Simulation summary

formula & symmetry & theory & theoretical energy gap [eV] \\
\hline
monoclinic Ti$_2$SnO$_6$ & P2/c, #13 & r2SCAN+rVV10 & 3.1 \\
rhombohedral Ba$_2$PdThO$_6$ & R$\bar{3}$, #148 & HSE06 & 3.5 \\
MnInAl2 & I4/mmm & r2SCAN & 0.0 \\
rhombohedral Na$_5$PI$_2$ & R$\bar{3}$m, #166 & HSE06 & 0.8 \\